First-principles data

In₂ZnPd₃ (110) surface [P4/mmm], 11.2 Å thick layer / hybrid DFT (HSE06) (remark: doubtful: it includes the strain energy of another functional's geometry) / surface energy: 0.98 J/m²
La7YCo3 [P3] / hybrid DFT (HSE06) / density of states within about 0.4 eV of the Fermi energy: 0.900 states/eV per atom